Calculated properties

crystal & system & functional & remark & result \\
\hline
gas-phase reaction of RuCl4 with (CH3)3CNH2 to form Ru((CH3)3CNH)Cl3 by proton transfer and HCl elimination & - & CCSD(T)//ωB97X-D3(BJ) & the same calculation in ωB97M-V missed its lab check on transition metals' reaction enthalpies; a ground state's spin is unsure & ΔrH(298 K) -63.4 kJ mol⁻¹ \\
gas-phase abstraction pathway from GeH4 + CF3 to GeH3 + CHF3 & - & r2SCAN-D4//ωB97X-D3(BJ) & - & ΔrH(298 K) -73.9 kJ mol⁻¹ \\
the gas-phase protolysis SiH2Cl2 + HBr → SiH2BrCl + HCl & - & ωB97M-V//ωB97X-D3(BJ) & - & ΔrH(298 K) 5.8 kJ mol⁻¹; ΔGr at 1 bar and 100 °C 3.8 kJ mol⁻¹; ΔGr at 1 bar and 200 °C 3.2 kJ mol⁻¹; ΔGr at 1 bar and 300 °C 2.6 kJ mol⁻¹; ΔGr at 1 bar and 400 °C 2.1 kJ mol⁻¹ \\
the gas-phase oxidative addition NbCp(CO)3 + CH3OH → NbH(CH3O)Cp(CO)3 & - & PW6B95-D3(BJ)//ωB97X-D3(BJ) & the same calculation in ωB97M-V missed its lab check on transition metals' reaction enthalpies & ΔrH(298 K) -73.8 kJ mol⁻¹ \\
reaction of SiClI3 with HI to form SiI4 and HCl in the gas phase & - & PBE0-D3(BJ)//ωB97X-D3(BJ) & - & ΔrH(298 K) 8.3 kJ mol⁻¹ \\
the gas-phase ligand exchange RuF5 + SiH3N(CH3)2 → Ru(N(CH3)2)F4 + SiH3F & - & ωB97M-V//ωB97X-D3(BJ) & not checked against measurements & ΔrH(298 K) -231.8 kJ mol⁻¹; ΔGr at 1 bar and 100 °C -223.1 kJ mol⁻¹; ΔGr at 1 bar and 200 °C -220.1 kJ mol⁻¹; ΔGr at 1 bar and 300 °C -217.0 kJ mol⁻¹; ΔGr at 1 bar and 400 °C -213.8 kJ mol⁻¹ \\
gas-phase protolysis Ir(EtCp)(CO)2 + HCOOH → Ir(HCOO)(CO)2 + EtCpH & EtCpH: 1-ethylcyclopentadiene & ωB97M-V//ωB97X-D3(BJ) & this method missed its lab check on transition metals' reaction enthalpies & ΔrH(298 K) 69.3 kJ mol⁻¹; ΔGr at 1 bar and 100 °C 68.0 kJ mol⁻¹; ΔGr at 1 bar and 200 °C 67.2 kJ mol⁻¹; ΔGr at 1 bar and 300 °C 66.3 kJ mol⁻¹; ΔGr at 1 bar and 400 °C 65.4 kJ mol⁻¹ \\
gas-phase ligand exchange between IrH3F3 and SiH4 to form IrH4F2 and SiH3F & - & PBE0-D3(BJ)//ωB97X-D3(BJ) & not checked against measurements; a species has a lower, rearranged form; strong spin-orbit coupling is left out; a species is a high-lying quartet, not what would really form & ΔrH(298 K) -127.2 kJ mol⁻¹ \\
SnCl2 + SiHCl → Sn(SiHCl2)Cl (insertion, gas phase) & - & ωB97M-V//ωB97X-D3(BJ) & - & ΔrH(298 K) -145.3 kJ mol⁻¹; ΔGr at 1 bar and 100 °C -84.8 kJ mol⁻¹; ΔGr at 1 bar and 200 °C -67.6 kJ mol⁻¹; ΔGr at 1 bar and 300 °C -50.4 kJ mol⁻¹; ΔGr at 1 bar and 400 °C -33.2 kJ mol⁻¹ \\
the gas-phase ligand exchange Ga(C2H5)2F + Zn(C2H5)2 → Ga(C2H5)3 + Zn(C2H5)F & - & PBE0-D3(BJ)//ωB97X-D3(BJ) & not checked against measurements & ΔrH(298 K) 13.3 kJ mol⁻¹ \\
reaction of VCl4 with SiHCl3 to form V(SiCl3)Cl3 and HCl in the gas phase & - & ωB97M-V//ωB97X-D3(BJ) & not checked against measurements & ΔrH(298 K) 93.5 kJ mol⁻¹; ΔGr at 1 bar and 100 °C 98.3 kJ mol⁻¹; ΔGr at 1 bar and 200 °C 100.9 kJ mol⁻¹; ΔGr at 1 bar and 300 °C 103.6 kJ mol⁻¹; ΔGr at 1 bar and 400 °C 106.4 kJ mol⁻¹ \\
vapor-phase conversion of PtCl2(CO)2 and N2O to PtOCl2(CO)2 and N2 via oxygen transfer & - & ωB97M-V//ωB97X-D3(BJ) & this method missed its lab check on transition metals' reaction enthalpies; a species has a lower, rearranged form; strong spin-orbit coupling is left out & ΔrH(298 K) 149.2 kJ mol⁻¹; ΔGr at 1 bar and 100 °C 139.0 kJ mol⁻¹; ΔGr at 1 bar and 200 °C 136.5 kJ mol⁻¹; ΔGr at 1 bar and 300 °C 133.9 kJ mol⁻¹; ΔGr at 1 bar and 400 °C 131.3 kJ mol⁻¹ \\
the gas-phase insertion TiI4 + GeH2 → Ti(GeH2I)I3 & - & r2SCAN-D4//ωB97X-D3(BJ) & the same calculation in ωB97M-V missed its lab check on transition metals' reaction enthalpies; a species has a lower, rearranged form & ΔrH(298 K) -117.9 kJ mol⁻¹ \\
reaction of MoOCl3 with H2O2 to form MoO(OOH)Cl2 and HCl in the gas phase & - & CCSD(T)//ωB97X-D3(BJ) & the same calculation in ωB97M-V missed its lab check on transition metals' reaction enthalpies & ΔrH(298 K) -21.6 kJ mol⁻¹ \\
reaction of MoCl5 with CH3CH2OH to form Mo(CH3CH2O)Cl4 and HCl in the gas phase & - & r2SCAN-D4//ωB97X-D3(BJ) & the same calculation in ωB97M-V missed its lab check on transition metals' reaction enthalpies & ΔrH(298 K) -48.5 kJ mol⁻¹ \\
reaction of PtF6 with HCOOH to form Pt(HCOO)F5 and HF in the gas phase & - & CCSD(T)//ωB97X-D3(BJ) & the same calculation in ωB97M-V missed its lab check on transition metals' reaction enthalpies; strong spin-orbit coupling is left out & ΔrH(298 K) -86.3 kJ mol⁻¹ \\